{"formula": "initially clean RuAl(110) after adsorption of 1.0 O atoms per nm²", "case": "reaction 1/2 O2(g) → O(surface), cell area 1.00 nm²", "xc": "RPBE//r²SCAN+rVV10", "remark": "r2SCAN+rVV10 missed its lab check; r2SCAN+rVV10's magnetism here may be an artefact", "integral reaction energy at this coverage, averaged from zero coverage [eV]": -2.59}
{"formula": "mixed H/Br-terminated Si(111), made from the one-H-per-top-Si-atom surface by replacing 5.2 H per nm² with Br", "case": "reaction H(surface) + HBr(g) → Br(surface) + H2(g), cell area 1.15 nm²", "xc": "r²SCAN+rVV10", "remark": "this method missed its lab check on metals", "integral reaction energy at this coverage, averaged from zero coverage [eV]": -0.89, "average reaction energy from 2.6 per nm² to this coverage [eV]": -0.83}
{"formula": "originally adsorbate-free Ge(100) with buckled dimer rows in p(2×2) order, with 9.4 F nm⁻² added by adsorption", "case": "reaction 1/2 F2(g) → F(surface), cell area 1.28 nm²", "xc": "HSE06//r²SCAN+rVV10", "remark": "r2SCAN+rVV10 missed its lab check on metals; a rebuilt layer, which a real surface needn't reach", "integral reaction energy at this coverage, averaged from zero coverage [eV]": -3.50, "average reaction energy from 7.8 per nm² to this coverage [eV]": -3.29}
{"formula": "Cu(110) surface carrying 16.7 adsorbed bromine atoms per nm², with no termination before adsorption", "case": "reaction HBr(g) → Br(surface) + 1/2 H2(g), cell area 0.72 nm²", "xc": "r²SCAN+rVV10", "remark": "this method missed its lab check; a rebuilt layer, which a real surface needn't reach", "integral reaction energy at this coverage, averaged from zero coverage [eV]": -0.95}
{"formula": "initially bare TiN(100), after adsorbing 16.8 Br per nm²", "case": "reaction HBr(g) → Br(surface) + 1/2 H2(g), 0.71 nm² cell", "xc": "r²SCAN+rVV10", "remark": "not checked against measurements; a rebuilt layer, which a real surface needn't reach; the slab may be too thin", "integral reaction energy at this coverage, averaged from zero coverage [eV]": -0.69}
{"formula": "amorphous HfO2 after Br-for-OH substitution at 1.7 nm⁻², from an initial OH coverage of 6.7 nm⁻²", "case": "reaction OH(surface) + HBr(g) → Br(surface) + H2O(g), cell area 1.20 nm²", "xc": "HSE06//r²SCAN+rVV10", "remark": "not checked against measurements; a rebuilt layer, which a real surface needn't reach; one patch of a glass that a learned potential made", "integral reaction energy at this coverage, averaged from zero coverage [eV]": -0.59, "average reaction energy from 0.8 per nm² to this coverage [eV]": -0.42}
{"formula": "TiO2(110) (rutile, initially clean) + 7.8 HCl(ads) per nm²", "case": "reaction HCl(g) → HCl(surface, split or whole), cell area 1.15 nm²", "xc": "HSE06//r²SCAN+rVV10", "remark": "not checked against measurements; a rebuilt layer, which a real surface needn't reach; sensitive to the slab's thickness", "integral reaction energy at this coverage, averaged from zero coverage [eV]": -0.59, "average reaction energy from 5.2 per nm² to this coverage [eV]": -0.08}
{"formula": "rearranged form of bare β-Si3N4(0001), after replacing 2 N by 3 O at 2.0 places per nm²", "case": "reaction 2 N(surface) + 3/2 O2(g) → 3 O(surface) + N2(g), 1.50 nm² cell", "xc": "HSE06//r²SCAN+rVV10", "remark": "not checked against measurements; a rebuilt layer, which a real surface needn't reach; its edge-sharing tetrahedra may be unusually reactive", "integral reaction energy at this coverage, averaged from zero coverage [eV]": -11.12}
{"formula": "AlN(10-10), with one NH2 on each top Al and one H on each top N, after replacing 1.1 NH2 per nm² by F", "case": "reaction NH2(surface) + HF(g) → F(surface) + NH3(g), cell area 0.93 nm²", "xc": "HSE06//r²SCAN+rVV10", "remark": "not checked against measurements", "integral reaction energy at this coverage, averaged from zero coverage [eV]": -1.48}
{"formula": "Ir(111) surface carrying 3.9 adsorbed chlorine atoms per nm², with no termination before adsorption", "case": "reaction HCl(g) → Cl(surface) + 1/2 H2(g), cell area 0.76 nm²", "xc": "RPBE//r²SCAN+rVV10", "remark": "r2SCAN+rVV10 missed its lab check", "integral reaction energy at this coverage, averaged from zero coverage [eV]": -0.27}
{"formula": "(101) surface of α-cristobalite SiO2 with 4.9 single silanols per nm², after replacing 1.2 OH per nm² with Cl", "case": "reaction OH(surface) + HCl(g) → Cl(surface) + H2O(g), cell area 1.63 nm²", "xc": "HSE06//r²SCAN+rVV10", "remark": "not checked against measurements", "integral reaction energy at this coverage, averaged from zero coverage [eV]": 0.18, "average reaction energy from 0.6 per nm² to this coverage [eV]": 0.19}
{"formula": "hydroxylated wurtzite ZnO(0001), with 5.6 bridging OH per nm², after replacing 1.8 OH per nm² by Br", "case": "reaction OH(surface) + HBr(g) → Br(surface) + H2O(g), 1.08 nm² cell", "xc": "rev-vdW-DF2//r²SCAN+rVV10", "remark": "not checked against measurements; a rebuilt layer, which a real surface needn't reach; the polar slab has an unscreened field", "integral reaction energy at this coverage, averaged from zero coverage [eV]": -1.31, "average reaction energy from 0.9 per nm² to this coverage [eV]": -1.26}
{"formula": "Al(111) surface carrying 1.2 adsorbed chlorine atoms per nm², with no termination before adsorption", "case": "reaction HCl(g) → Cl(surface) + 1/2 H2(g), cell area 0.83 nm²", "xc": "r²SCAN+rVV10", "remark": "this method missed its lab check", "integral reaction energy at this coverage, averaged from zero coverage [eV]": -1.27}
{"formula": "initially bare amorphous Al2O3, after adsorbing 2.7 HCl per nm²", "case": "reaction HCl(g) → HCl(surface, split or whole), 1.11 nm² cell", "xc": "HSE06//r²SCAN+rVV10", "remark": "not checked against measurements; a rebuilt layer, which a real surface needn't reach; one patch of a glass that a learned potential made", "integral reaction energy at this coverage, averaged from zero coverage [eV]": -1.79, "average reaction energy from 0.9 per nm² to this coverage [eV]": -1.53}
{"formula": "fluorinated ZrO2(-111) (monoclinic, rearranged, with F) + 1.5 adsorbed HF per nm²", "case": "reaction HF(g) → HF(surface, split or whole), cell area 1.33 nm²", "xc": "rev-vdW-DF2//r²SCAN+rVV10", "remark": "not checked against measurements", "integral reaction energy at this coverage, averaged from zero coverage [eV]": -0.83, "average reaction energy from 0.8 per nm² to this coverage [eV]": -0.77}
{"formula": "fluorinated rutile SnO2(110), with 4.7 terminal F and 4.7 bridging F per nm², after adsorbing 3.1 HF per nm²", "case": "reaction HF(g) → HF(surface, split or whole), 1.29 nm² cell", "xc": "HSE06//r²SCAN+rVV10", "remark": "not checked against measurements; a rebuilt layer, which a real surface needn't reach; sensitive to the slab's thickness", "integral reaction energy at this coverage, averaged from zero coverage [eV]": -0.42, "average reaction energy from 1.6 per nm² to this coverage [eV]": -0.58}
{"formula": "Ru(10-10) surface carrying 13.1 adsorbed oxygen atoms per nm², with no termination before adsorption", "case": "reaction H2O(g) → O(surface) + H2(g), cell area 0.92 nm²", "xc": "RPBE//r²SCAN+rVV10", "remark": "r2SCAN+rVV10 missed its lab check; r2SCAN+rVV10's magnetism here may be an artefact", "integral reaction energy at this coverage, averaged from zero coverage [eV]": 0.47}
{"formula": "initially bare Mo(110), after adsorbing 10.7 Cl per nm²", "case": "reaction HCl(g) → Cl(surface) + 1/2 H2(g), 0.84 nm² cell", "xc": "rev-vdW-DF2//r²SCAN+rVV10", "remark": "r2SCAN+rVV10 missed its lab check", "integral reaction energy at this coverage, averaged from zero coverage [eV]": -1.64}
{"formula": "surface obtained from bare a-InGaZnO4 by exchanging 0.9 O per nm² for 2 Cl apiece", "case": "reaction O(surface) + Cl2(g) → 2 Cl(surface) + 1/2 O2(g), cell area 1.16 nm²", "xc": "RPBE//r²SCAN+rVV10", "remark": "not checked against measurements; one patch of a glass that a learned potential made", "integral reaction energy at this coverage, averaged from zero coverage [eV]": -1.71}
{"formula": "initially bare Si0.5Ge0.5(100), with buckled dimers (p(2×2)), after adsorbing 3.3 HCl per nm²", "case": "reaction HCl(g) → HCl(surface, split or whole), cell area 1.23 nm²", "xc": "HSE06//r²SCAN+rVV10", "remark": "r2SCAN+rVV10 missed its lab check on metals; one random arrangement of the alloy", "integral reaction energy at this coverage, averaged from zero coverage [eV]": -2.36, "average reaction energy from 1.6 per nm² to this coverage [eV]": -2.45}
{"formula": "Pd(110) surface carrying 14.0 adsorbed chlorine atoms per nm², with no termination before adsorption", "case": "reaction Cl(g) → Cl(surface), cell area 0.86 nm²", "xc": "rev-vdW-DF2//r²SCAN+rVV10", "remark": "r2SCAN+rVV10 missed its lab check; a rebuilt layer, which a real surface needn't reach; its electronic state is in doubt; r2SCAN+rVV10's magnetism here may be an artefact", "integral reaction energy at this coverage, averaged from zero coverage [eV]": -2.71}
{"formula": "initially bare Ni(111), after adsorbing 6.4 Cl per nm²", "case": "reaction Cl(g) → Cl(surface), 0.62 nm² cell", "xc": "RPBE//r²SCAN+rVV10", "remark": "r2SCAN+rVV10 missed its lab check; its electronic state is in doubt", "integral reaction energy at this coverage, averaged from zero coverage [eV]": -2.96}
{"formula": "monolayer MoS2, after replacing 5.7 S per nm² by Cl", "case": "reaction S(surface) + HCl(g) + 1/2 H2(g) → Cl(surface) + H2S(g), 1.40 nm² cell", "xc": "HSE06//r²SCAN+rVV10", "remark": "not checked against measurements; a rebuilt layer, which a real surface needn't reach", "integral reaction energy at this coverage, averaged from zero coverage [eV]": 1.55, "average reaction energy from 2.9 per nm² to this coverage [eV]": 1.38}
{"formula": "reconstruction of the clean β-phase Ga2O3 (010) face, after HF adsorption (5.1 molecules nm⁻²)", "case": "reaction HF(g) → HF(surface, split or whole), cell area 1.37 nm²", "xc": "HSE06//r²SCAN+rVV10", "remark": "not checked against measurements; a rebuilt layer, which a real surface needn't reach", "integral reaction energy at this coverage, averaged from zero coverage [eV]": -1.76, "average reaction energy from 2.9 per nm² to this coverage [eV]": -1.43}